Q: What does rev-vdW-DF2 give for Ta(NH)Br<sub>2</sub>(ads) → TaNBr<sub>2</sub>(ads) + H(ads) on ε-TaN(10-11) (N termination)?
A: The length of the breaking N-H bond in the transition state is 1.36 Å, the TS imaginary mode frequency with a frozen slab (absolute value) is 1625 1/cm, the net QTAIM charge on the adsorbate in the transition state is -0.56 e and the ΔE<sub>ZPE</sub>‡ for the forward reaction is -0.13 eV.